Relaxed structures from a DFT study of Pd at the coincidence interface of Cu(001) with TiN(001)

They can include metastable forms and reference structures, such as a clean host or a free molecule. Learned potentials proposed many of the starting structures, and made any amorphous part.

A slab (Cu104N36PdTi36), relaxed in r2SCAN with the first 31 atoms held:
177
Lattice="-7.5849 5.0566 0 -5.0566 -7.5849 0 0 0 35.75" pbc="T T F"
Ti -5.434 -5.484 12.796
N -3.381 -5.057 12.801
Ti -8.009 -3.838 12.8
Ti -3.754 -2.96 12.795
Ti -10.541 -2.147 12.797
Ti -6.322 -1.265 12.835
Ti -2.104 -0.383 12.797
N -0.001 -0.001 12.756
Ti -8.89 0.43 12.795
Ti -4.635 1.309 12.8
N -2.529 1.681 12.799
N -9.263 2.527 12.801
Ti -7.211 2.954 12.796
N -5.06 3.374 12.799
N -5.921 -3.395 12.881
N -8.451 -1.667 12.879
N -4.193 -0.863 12.879
N -6.724 0.865 12.881
Cu -6.232 -3.709 14.977
Cu -8.767 -1.352 14.977
Cu -3.877 -1.178 14.977
Cu -6.413 1.179 14.977
Cu -6.346 -6.317 15.24
Cu -1.272 -1.289 15.243
Cu -11.373 -1.241 15.243
Cu -6.299 3.787 15.24
Cu -8.835 -3.83 15.317
Cu -3.756 -3.778 15.316
Cu -8.888 1.248 15.316
Cu -3.809 1.3 15.317
Cu -6.322 -1.265 15.42
N -5.481 -5.481 6.497
N -8.009 -3.793 6.499
N -3.796 -2.952 6.499
N -10.537 -2.108 6.498
N -6.323 -1.266 6.511
N -2.108 -0.424 6.498
N -8.849 0.42 6.499
N -4.637 1.261 6.5
N -7.165 2.949 6.497
Ti -1.691 -2.531 6.649
Ti -10.954 -0.001 6.649
Ti -0.002 -0.002 6.64
Ti -2.531 1.687 6.649
Ti -5.058 3.366 6.649
Ti -5.899 -3.369 6.661
Ti -8.425 -1.69 6.661
Ti -4.221 -0.842 6.662
Ti -6.746 0.837 6.661
N -5.9 -3.37 8.628
N -1.689 -2.529 8.605
N -8.426 -1.688 8.629
N -4.219 -0.843 8.629
N -10.956 -0.002 8.605
N -0.002 -0.001 8.594
N -6.745 0.838 8.628
N -2.53 1.685 8.606
N -5.059 3.368 8.606
Ti -5.478 -5.475 8.655
Ti -8.005 -3.792 8.66
Ti -3.796 -2.948 8.66
Ti -10.532 -2.11 8.656
Ti -6.323 -1.266 8.675
Ti -2.113 -0.422 8.656
Ti -8.849 0.417 8.66
Ti -4.64 1.261 8.66
Ti -7.167 2.944 8.655
Ti -5.904 -3.372 10.73
Ti -1.688 -2.526 10.706
Ti -8.428 -1.686 10.732
Ti -4.217 -0.845 10.731
Ti -10.957 -0.005 10.706
Ti -0.002 -0.001 10.709
Ti -6.742 0.841 10.73
Ti -2.529 1.685 10.707
Ti -5.06 3.369 10.707
N -5.477 -5.478 10.764
N -8.006 -3.792 10.775
N -3.797 -2.95 10.773
N -10.535 -2.111 10.765
N -6.323 -1.265 10.804
N -2.111 -0.42 10.765
N -8.849 0.419 10.773
N -4.639 1.261 10.776
N -7.169 2.947 10.764
Cu -7.554 -5.035 17
Cu -5.082 -5.043 16.961
Cu -7.584 -2.554 16.998
Cu -10.1 -2.507 16.962
Cu -5.034 -2.526 16.999
Cu -2.552 -2.497 17
Cu -10.094 -0.032 17.002
Cu -7.612 -0.004 16.998
Cu -5.062 0.024 17.001
Cu -2.546 -0.024 16.963
Cu -0.002 -0.001 16.988
Cu -7.564 2.513 16.961
Cu -5.091 2.505 17.002
Cu -6.326 -6.327 18.771
Cu -8.862 -3.797 18.777
Cu -6.313 -3.789 18.788
Cu -3.792 -3.806 18.776
Cu -11.386 -1.263 18.768
Cu -8.847 -1.276 18.788
Cu -6.324 -1.266 18.784
Cu -3.798 -1.255 18.789
Cu -1.261 -1.27 18.77
Cu -8.855 1.276 18.776
Cu -6.335 1.259 18.791
Cu -3.782 1.268 18.779
Cu -6.321 3.797 18.77
Cu -7.584 -5.055 20.572
Cu -5.059 -5.065 20.568
Cu -10.124 -2.525 20.567
Cu -7.59 -2.536 20.575
Cu -5.052 -2.533 20.572
Cu -2.534 -2.53 20.57
Cu -10.115 -0.005 20.569
Cu -7.598 0 20.572
Cu -5.059 0.003 20.569
Cu -2.522 -0.005 20.57
Cu -0.003 0 20.568
Cu -7.586 2.534 20.573
Cu -5.062 2.527 20.569
Cu -6.326 -1.265 22.344
Cu -3.791 1.261 22.349
Cu -6.32 -6.322 22.363
Cu -8.857 -3.793 22.353
Cu -6.318 -3.795 22.357
Cu -3.793 -3.8 22.36
Cu -11.383 -1.265 22.363
Cu -8.856 -1.267 22.363
Cu -3.795 -1.266 22.355
Cu -1.266 -1.266 22.358
Cu -8.856 1.266 22.355
Cu -6.325 1.262 22.354
Cu -6.325 3.795 22.361
Cu -7.591 -5.055 24.141
Cu -7.582 -2.531 24.14
Cu -5.057 -2.527 24.143
Cu -2.532 -2.528 24.148
Cu -7.589 0.001 24.143
Cu -5.058 -0.006 24.142
Cu -2.534 -0.005 24.143
Cu -7.592 2.522 24.146
Cu -5.06 2.521 24.138
Cu -5.057 -5.054 24.157
Cu -10.118 -2.531 24.151
Cu -10.115 0.003 24.156
Cu -0.009 -0.006 24.157
Cu -6.325 -6.317 25.938
Cu -8.86 -3.789 25.934
Cu -6.319 -3.795 25.941
Cu -11.384 -1.27 25.936
Cu -8.852 -1.269 25.934
Cu -6.325 -1.266 25.936
Cu -3.797 -1.264 25.947
Cu -6.321 1.256 25.936
Cu -3.794 1.263 25.93
Cu -6.326 3.785 25.936
Cu -3.795 -3.794 25.954
Cu -1.267 -1.263 25.951
Cu -8.854 1.26 25.953
Cu -7.593 -5.031 27.671
Cu -5.081 -5.039 27.708
Cu -10.106 -2.574 27.704
Cu -7.601 -2.524 27.671
Cu -5.117 -2.523 27.693
Cu -10.083 -0.038 27.713
Cu -7.574 -0.005 27.675
Cu -5.06 -0.005 27.676
Cu -0.036 -0.032 27.703
Cu -2.546 0.067 27.692
Cu -7.532 2.512 27.692
Cu -5.043 2.507 27.67
Pd -2.533 -2.511 27.833
Cu -11.399 -1.288 29.252

A slab (Cu104N36PdTi36), relaxed in r2SCAN with the first 31 atoms held:
177
Lattice="-7.5849 5.0566 0 -5.0566 -7.5849 0 0 0 35.75" pbc="T T F"
Ti -5.434 -5.484 12.796
N -3.381 -5.057 12.801
Ti -8.009 -3.838 12.8
Ti -3.754 -2.96 12.795
Ti -10.541 -2.147 12.797
Ti -6.322 -1.265 12.835
Ti -2.104 -0.383 12.797
N -0.001 -0.001 12.756
Ti -8.89 0.43 12.795
Ti -4.635 1.309 12.8
N -2.529 1.681 12.799
N -9.263 2.527 12.801
Ti -7.211 2.954 12.796
N -5.06 3.374 12.799
N -5.921 -3.395 12.881
N -8.451 -1.667 12.879
N -4.193 -0.863 12.879
N -6.724 0.865 12.881
Cu -6.232 -3.709 14.977
Cu -8.767 -1.352 14.977
Cu -3.877 -1.178 14.977
Cu -6.413 1.179 14.977
Cu -6.346 -6.317 15.24
Cu -1.272 -1.289 15.243
Cu -11.373 -1.241 15.243
Cu -6.299 3.787 15.24
Cu -8.835 -3.83 15.317
Cu -3.756 -3.778 15.316
Cu -8.888 1.248 15.316
Cu -3.809 1.3 15.317
Cu -6.322 -1.265 15.42
N -5.481 -5.48 6.497
N -8.008 -3.792 6.499
N -3.796 -2.951 6.499
N -10.537 -2.107 6.498
N -6.323 -1.265 6.51
N -2.108 -0.423 6.498
N -8.849 0.42 6.499
N -4.637 1.261 6.5
N -7.164 2.949 6.497
Ti -1.691 -2.53 6.649
Ti -10.955 0 6.649
Ti -0.002 -0.001 6.64
Ti -2.531 1.688 6.649
Ti -5.058 3.367 6.649
Ti -5.899 -3.368 6.661
Ti -8.425 -1.689 6.661
Ti -4.22 -0.842 6.661
Ti -6.746 0.838 6.661
N -5.9 -3.369 8.628
N -1.689 -2.529 8.605
N -8.426 -1.688 8.629
N -4.219 -0.842 8.629
N -10.956 -0.002 8.605
N -0.002 -0.001 8.594
N -6.745 0.839 8.628
N -2.53 1.686 8.606
N -5.059 3.369 8.606
Ti -5.478 -5.474 8.655
Ti -8.005 -3.792 8.66
Ti -3.796 -2.947 8.66
Ti -10.532 -2.11 8.656
Ti -6.323 -1.265 8.674
Ti -2.113 -0.421 8.656
Ti -8.849 0.417 8.66
Ti -4.64 1.262 8.66
Ti -7.167 2.944 8.655
Ti -5.904 -3.371 10.73
Ti -1.688 -2.526 10.706
Ti -8.428 -1.686 10.731
Ti -4.217 -0.844 10.731
Ti -10.957 -0.004 10.706
Ti -0.002 -0.001 10.709
Ti -6.742 0.841 10.73
Ti -2.529 1.685 10.707
Ti -5.06 3.37 10.707
N -5.477 -5.478 10.764
N -8.006 -3.791 10.775
N -3.797 -2.949 10.773
N -10.535 -2.11 10.765
N -6.323 -1.265 10.804
N -2.111 -0.42 10.765
N -8.849 0.419 10.773
N -4.639 1.261 10.776
N -7.169 2.948 10.764
Cu -7.554 -5.035 17
Cu -5.082 -5.043 16.961
Cu -7.584 -2.554 16.998
Cu -10.1 -2.506 16.962
Cu -5.033 -2.526 16.999
Cu -2.551 -2.497 17.001
Cu -10.094 -0.032 17.002
Cu -7.612 -0.004 16.999
Cu -5.062 0.024 17.001
Cu -2.545 -0.024 16.963
Cu -0.003 -0.001 16.989
Cu -7.563 2.513 16.961
Cu -5.091 2.505 17.002
Cu -6.326 -6.326 18.771
Cu -8.861 -3.797 18.777
Cu -6.313 -3.789 18.788
Cu -3.791 -3.805 18.776
Cu -11.385 -1.263 18.767
Cu -8.846 -1.276 18.788
Cu -6.323 -1.266 18.784
Cu -3.798 -1.255 18.791
Cu -1.26 -1.27 18.771
Cu -8.854 1.276 18.778
Cu -6.334 1.259 18.791
Cu -3.782 1.269 18.78
Cu -6.32 3.797 18.771
Cu -7.583 -5.054 20.575
Cu -5.059 -5.064 20.567
Cu -10.122 -2.524 20.568
Cu -7.589 -2.536 20.577
Cu -5.052 -2.533 20.573
Cu -2.533 -2.529 20.573
Cu -10.114 -0.004 20.568
Cu -7.596 -0.001 20.573
Cu -5.058 0.005 20.57
Cu -2.52 -0.004 20.57
Cu -0.001 0.001 20.568
Cu -7.584 2.535 20.573
Cu -5.06 2.528 20.571
Cu -6.323 -1.266 22.344
Cu -3.787 1.262 22.35
Cu -6.317 -6.322 22.363
Cu -8.858 -3.79 22.358
Cu -6.316 -3.796 22.36
Cu -3.793 -3.802 22.361
Cu -11.381 -1.263 22.363
Cu -8.857 -1.267 22.363
Cu -3.792 -1.264 22.355
Cu -1.263 -1.265 22.359
Cu -8.857 1.264 22.355
Cu -6.325 1.265 22.354
Cu -6.323 3.799 22.364
Cu -7.587 -5.057 24.143
Cu -7.582 -2.531 24.138
Cu -5.054 -2.529 24.143
Cu -7.588 -0.002 24.138
Cu -5.057 -0.002 24.136
Cu -2.525 -0.001 24.146
Cu -7.593 2.525 24.145
Cu -5.059 2.524 24.137
Cu -5.06 -7.582 24.163
Cu -5.058 -5.058 24.162
Cu -10.121 -2.523 24.164
Cu -2.531 -2.53 24.15
Cu -10.118 -0.001 24.161
Cu -8.857 -3.793 25.931
Cu -6.327 -3.787 25.935
Cu -8.841 -1.271 25.941
Cu -6.315 -1.263 25.929
Cu -3.786 -1.258 25.938
Cu -8.859 1.251 25.948
Cu -6.328 1.259 25.927
Cu -3.796 1.263 25.929
Cu -6.326 3.788 25.937
Cu -6.328 -6.322 25.954
Cu -3.792 -3.79 25.956
Cu -11.38 -1.262 25.971
Cu -1.26 -1.265 25.952
Cu -7.667 -5.058 27.687
Cu -10.061 -2.575 27.695
Cu -7.56 -2.541 27.674
Cu -5.051 -2.456 27.686
Cu -2.529 -2.523 27.682
Cu -10.047 0.004 27.737
Cu -7.555 -0.017 27.675
Cu -5.047 0.022 27.67
Cu -2.53 0.001 27.683
Cu -7.598 2.491 27.676
Cu -5.09 2.516 27.668
Cu -7.585 4.982 27.734
Pd -5.106 -5.017 27.849
Cu -11.277 -1.371 29.309

A slab (Cu105N36PdTi36), relaxed in r2SCAN with the first 31 atoms held:
178
Lattice="-7.5849 5.0566 0 -5.0566 -7.5849 0 0 0 35.75" pbc="T T F"
Ti -5.434 -5.484 12.796
N -3.381 -5.057 12.801
Ti -8.009 -3.838 12.8
Ti -3.754 -2.96 12.795
Ti -10.541 -2.147 12.797
Ti -6.322 -1.265 12.835
Ti -2.104 -0.383 12.797
N -0.001 -0.001 12.756
Ti -8.89 0.43 12.795
Ti -4.635 1.309 12.8
N -2.529 1.681 12.799
N -9.263 2.527 12.801
Ti -7.211 2.954 12.796
N -5.06 3.374 12.799
N -5.921 -3.395 12.881
N -8.451 -1.667 12.879
N -4.193 -0.863 12.879
N -6.724 0.865 12.881
Cu -6.232 -3.709 14.977
Cu -8.767 -1.352 14.977
Cu -3.877 -1.178 14.977
Cu -6.413 1.179 14.977
Cu -6.346 -6.317 15.24
Cu -1.272 -1.289 15.243
Cu -11.373 -1.241 15.243
Cu -6.299 3.787 15.24
Cu -8.835 -3.83 15.317
Cu -3.756 -3.778 15.316
Cu -8.888 1.248 15.316
Cu -3.809 1.3 15.317
Cu -6.322 -1.265 15.42
Pd -10.791 -2.401 4.613
N -5.492 -5.472 6.511
N -7.999 -3.795 6.51
N -3.798 -2.944 6.497
N -6.314 -1.264 6.51
N -2.103 -0.422 6.494
N -8.845 0.427 6.508
N -4.639 1.266 6.496
N -7.18 2.926 6.525
Ti -7.582 -5.884 6.649
Ti -3.366 -5.025 6.634
N -10.493 -2.059 6.567
Ti -0.071 -0.008 6.586
Ti -5.041 3.312 6.601
Ti -5.9 -3.372 6.664
Ti -8.395 -1.677 6.652
Ti -4.22 -0.841 6.665
Ti -6.752 0.843 6.665
Ti -9.268 2.519 6.652
N -3.371 -5.057 8.602
N -5.901 -3.371 8.63
N -1.689 -2.528 8.608
N -8.425 -1.687 8.627
N -4.22 -0.843 8.63
N -0.005 -0.001 8.573
N -6.745 0.84 8.631
N -2.53 1.687 8.606
N -5.059 3.368 8.587
Ti -5.468 -5.485 8.653
Ti -8.017 -3.787 8.66
Ti -3.797 -2.952 8.662
Ti -10.541 -2.117 8.658
Ti -6.324 -1.267 8.676
Ti -2.111 -0.422 8.665
Ti -8.853 0.412 8.664
Ti -4.643 1.266 8.668
Ti -7.157 2.962 8.651
Ti -3.373 -5.059 10.709
Ti -5.905 -3.371 10.73
Ti -1.688 -2.527 10.708
N -10.536 -2.111 10.75
Ti -8.427 -1.686 10.734
Ti -4.214 -0.84 10.725
Ti -0.008 -0.001 10.716
Ti -6.742 0.84 10.731
Ti -2.529 1.686 10.707
Ti -5.058 3.364 10.715
N -5.477 -5.478 10.764
N -8.006 -3.792 10.776
N -3.797 -2.948 10.774
N -6.322 -1.265 10.805
N -2.109 -0.419 10.766
N -8.849 0.419 10.775
N -4.64 1.263 10.776
N -7.169 2.947 10.765
Cu -7.554 -5.036 17
Cu -5.082 -5.043 16.962
Cu -7.584 -2.554 16.998
Cu -10.1 -2.507 16.962
Cu -5.034 -2.526 16.999
Cu -2.552 -2.497 17.001
Cu -10.094 -0.032 17.002
Cu -7.612 -0.004 16.998
Cu -5.062 0.024 17.001
Cu -2.546 -0.024 16.963
Cu -0.003 -0.001 16.989
Cu -7.564 2.513 16.961
Cu -5.091 2.505 17.001
Cu -6.326 -6.328 18.77
Cu -8.862 -3.797 18.777
Cu -6.314 -3.789 18.789
Cu -3.792 -3.806 18.777
Cu -11.386 -1.263 18.768
Cu -8.847 -1.276 18.788
Cu -6.324 -1.267 18.784
Cu -3.799 -1.256 18.791
Cu -1.261 -1.27 18.772
Cu -8.855 1.276 18.778
Cu -6.335 1.259 18.79
Cu -3.783 1.268 18.779
Cu -6.32 3.797 18.77
Cu -7.584 -5.055 20.573
Cu -5.06 -5.065 20.569
Cu -10.123 -2.526 20.569
Cu -7.59 -2.536 20.576
Cu -5.053 -2.533 20.573
Cu -2.534 -2.53 20.573
Cu -10.114 -0.005 20.569
Cu -7.597 -0.002 20.573
Cu -5.059 0.004 20.57
Cu -2.523 -0.004 20.57
Cu -0.001 0 20.568
Cu -7.585 2.534 20.573
Cu -5.061 2.527 20.57
Cu -6.325 -1.266 22.345
Cu -6.322 -6.323 22.364
Cu -8.857 -3.793 22.355
Cu -6.32 -3.795 22.359
Cu -3.794 -3.801 22.361
Cu -11.382 -1.265 22.364
Cu -8.856 -1.269 22.365
Cu -3.796 -1.265 22.355
Cu -1.264 -1.265 22.357
Cu -8.855 1.264 22.355
Cu -6.326 1.264 22.355
Cu -3.791 1.263 22.351
Cu -6.323 3.795 22.364
Cu -7.593 -5.055 24.145
Cu -7.584 -2.533 24.145
Cu -5.06 -2.527 24.142
Cu -2.531 -2.527 24.145
Cu -7.587 -0.003 24.142
Cu -5.061 -0.002 24.141
Cu -2.534 -0.002 24.144
Cu -7.591 2.522 24.147
Cu -5.06 2.522 24.143
Cu -5.062 -5.057 24.156
Cu -10.115 -2.532 24.156
Cu -10.114 0 24.154
Cu -0.005 -0.003 24.156
Cu -6.327 -6.321 25.942
Cu -8.858 -3.79 25.946
Cu -6.32 -3.798 25.946
Cu -3.795 -3.794 25.943
Cu -11.381 -1.265 25.939
Cu -8.85 -1.268 25.943
Cu -6.323 -1.267 25.939
Cu -3.796 -1.263 25.939
Cu -1.264 -1.263 25.945
Cu -8.857 1.258 25.946
Cu -6.327 1.259 25.939
Cu -3.797 1.263 25.938
Cu -6.324 3.789 25.943
Cu -7.603 -5.056 27.676
Cu -5.088 -5.034 27.706
Cu -10.092 -2.555 27.707
Cu -7.575 -2.533 27.676
Cu -5.055 -2.519 27.676
Cu -2.53 -2.517 27.676
Cu -10.094 0.024 27.707
Cu -7.579 -0.007 27.676
Cu -5.061 -0.002 27.674
Cu -2.542 0.002 27.677
Cu -0.029 -0.029 27.704
Cu -7.591 2.513 27.677
Cu -5.066 2.515 27.674
Cu -11.385 -1.267 29.242

A slab (Cu104N36PdTi36), relaxed in r2SCAN with the first 31 atoms held:
177
Lattice="-7.5849 5.0566 0 -5.0566 -7.5849 0 0 0 35.75" pbc="T T F"
Ti -5.434 -5.484 12.796
N -3.381 -5.057 12.801
Ti -8.009 -3.838 12.8
Ti -3.754 -2.96 12.795
Ti -10.541 -2.147 12.797
Ti -6.322 -1.265 12.835
Ti -2.104 -0.383 12.797
N -0.001 -0.001 12.756
Ti -8.89 0.43 12.795
Ti -4.635 1.309 12.8
N -2.529 1.681 12.799
N -9.263 2.527 12.801
Ti -7.211 2.954 12.796
N -5.06 3.374 12.799
N -5.921 -3.395 12.881
N -8.451 -1.667 12.879
N -4.193 -0.863 12.879
N -6.724 0.865 12.881
Cu -6.232 -3.709 14.977
Cu -8.767 -1.352 14.977
Cu -3.877 -1.178 14.977
Cu -6.413 1.179 14.977
Cu -6.346 -6.317 15.24
Cu -1.272 -1.289 15.243
Cu -11.373 -1.241 15.243
Cu -6.299 3.787 15.24
Cu -8.835 -3.83 15.317
Cu -3.756 -3.778 15.316
Cu -8.888 1.248 15.316
Cu -3.809 1.3 15.317
Cu -6.322 -1.265 15.42
N -5.481 -5.478 6.498
N -8.008 -3.79 6.5
N -3.795 -2.949 6.5
N -10.538 -2.105 6.499
N -6.323 -1.263 6.511
N -2.108 -0.421 6.499
N -8.85 0.422 6.5
N -4.637 1.263 6.5
N -7.164 2.952 6.498
Ti -7.588 -5.895 6.65
Ti -3.37 -5.055 6.649
Ti -1.69 -2.528 6.649
Ti -0.002 0.001 6.641
Ti -5.057 3.368 6.649
Ti -5.899 -3.367 6.662
Ti -8.425 -1.687 6.662
Ti -4.22 -0.84 6.662
Ti -6.746 0.839 6.662
N -7.586 -5.897 8.606
N -3.371 -5.057 8.606
N -5.9 -3.367 8.629
N -1.689 -2.527 8.606
N -8.427 -1.686 8.629
N -4.219 -0.841 8.629
N -0.002 0.001 8.595
N -6.746 0.84 8.629
N -5.059 3.37 8.606
Ti -5.478 -5.472 8.656
Ti -8.005 -3.789 8.661
Ti -3.796 -2.946 8.661
Ti -10.533 -2.108 8.656
Ti -6.323 -1.264 8.675
Ti -2.113 -0.42 8.656
Ti -8.85 0.419 8.66
Ti -4.641 1.263 8.661
Ti -7.167 2.946 8.656
Ti -7.585 -5.898 10.708
Ti -3.372 -5.06 10.706
Ti -5.904 -3.37 10.73
Ti -1.688 -2.525 10.706
Ti -8.428 -1.684 10.732
Ti -4.218 -0.843 10.731
Ti -0.001 0.001 10.709
Ti -6.741 0.842 10.73
Ti -5.06 3.371 10.707
N -5.476 -5.477 10.764
N -8.006 -3.79 10.775
N -3.796 -2.948 10.774
N -10.535 -2.109 10.765
N -6.323 -1.264 10.804
N -2.111 -0.418 10.765
N -8.848 0.42 10.774
N -4.639 1.263 10.776
N -7.168 2.949 10.764
Cu -7.554 -5.035 16.999
Cu -5.082 -5.043 16.962
Cu -7.583 -2.554 16.998
Cu -10.1 -2.506 16.962
Cu -5.033 -2.526 17
Cu -2.552 -2.497 17.002
Cu -10.094 -0.032 17.003
Cu -7.612 -0.003 16.998
Cu -5.061 0.024 17.002
Cu -2.545 -0.023 16.963
Cu -0.003 -0.001 16.989
Cu -7.563 2.514 16.961
Cu -5.09 2.506 17.003
Cu -6.325 -6.326 18.772
Cu -8.861 -3.797 18.777
Cu -6.313 -3.789 18.79
Cu -3.792 -3.805 18.778
Cu -11.386 -1.262 18.77
Cu -8.846 -1.275 18.787
Cu -6.324 -1.265 18.783
Cu -3.797 -1.253 18.791
Cu -1.26 -1.267 18.773
Cu -8.854 1.278 18.777
Cu -6.335 1.26 18.79
Cu -3.781 1.269 18.78
Cu -6.321 3.799 18.771
Cu -7.582 -5.053 20.577
Cu -5.06 -5.064 20.573
Cu -10.122 -2.524 20.567
Cu -7.589 -2.534 20.575
Cu -5.053 -2.531 20.571
Cu -2.533 -2.528 20.571
Cu -10.113 -0.003 20.568
Cu -7.596 0 20.573
Cu -5.059 0.007 20.57
Cu -2.522 -0.001 20.573
Cu -0.003 0.003 20.572
Cu -7.585 2.535 20.572
Cu -5.061 2.528 20.569
Cu -6.324 -1.262 22.346
Cu -6.321 -6.32 22.374
Cu -8.858 -3.788 22.354
Cu -6.317 -3.789 22.36
Cu -3.791 -3.797 22.359
Cu -11.377 -1.265 22.364
Cu -8.854 -1.267 22.365
Cu -3.798 -1.264 22.354
Cu -1.266 -1.267 22.359
Cu -8.855 1.266 22.356
Cu -6.326 1.266 22.356
Cu -3.794 1.267 22.354
Cu -6.321 3.794 22.362
Cu -7.607 -5.035 24.138
Cu -5.045 -5.036 24.145
Cu -7.578 -2.525 24.15
Cu -7.586 -0.001 24.143
Cu -5.064 0.006 24.147
Cu -2.548 -0.016 24.136
Cu -7.572 5.04 24.145
Cu -10.107 -2.533 24.163
Cu -5.055 -2.515 24.15
Cu -2.534 -2.533 24.153
Cu -10.109 -0.002 24.159
Cu -7.594 2.521 24.151
Cu -5.067 2.529 24.151
Cu -6.317 -1.25 25.947
Cu -6.34 1.268 25.947
Pd -6.322 -6.319 25.996
Cu -8.856 -3.788 25.961
Cu -6.317 -3.752 25.974
Cu -3.798 -3.792 25.957
Cu -11.338 -1.264 25.965
Cu -8.836 -1.271 25.952
Cu -3.793 -1.258 25.953
Cu -1.264 -1.303 25.971
Cu -8.863 1.246 25.954
Cu -3.836 1.269 25.964
Cu -6.327 3.795 25.956
Cu -7.647 -5.011 27.741
Cu -10.069 -2.559 27.736
Cu -7.567 -2.512 27.703
Cu -5.045 -2.487 27.703
Cu -2.538 -2.54 27.703
Cu -10.078 0.019 27.73
Cu -7.579 -0.005 27.695
Cu -5.08 0.012 27.699
Cu -2.584 -0.041 27.741
Cu -7.599 2.494 27.702
Cu -5.092 2.528 27.701
Cu -5.045 -4.984 27.779
Cu -7.57 4.986 27.774
Cu -11.346 -1.269 29.28
